{"compound": "GaAs", "space_group": "F-43m", "system": "O on As's site at the Ga core of the 90° Shockley partial, Burgers vector 1/6⟨112⟩, line along ⟨110⟩, glide plane (111), core structure: glide set, with the double-period reconstruction, one defect per 16.0 Å of line", "method": "HSE06 on r²SCAN geometries", "remark": "not checked against measurements; includes the potential of a charged line, which depends on the cell", "ε(+1/-1) − E_VBM,bulk at the core [eV]": 1.03}
{"compound": "carborundum", "space_group": "P63mc, no. 186", "system": "substitutional B on the Si site at the Si-core 90° Shockley partial in the basal plane, 4H polytype, Burgers vector 1/3⟨1-100⟩, line along ⟨11-20⟩, glide plane (0001), core structure: glide set, with the double-period reconstruction, one defect per 12.3 Å of line", "method": "DFT (r2SCAN)", "remark": "not checked against measurements", "ε(+1/0) − E_VBM,bulk at the core [eV]": 1.36, "ε(0/-1) − E_VBM,bulk at the core [eV]": 1.44, "ε(0/-1) − E_VBM in the bulk [eV]": 0.12}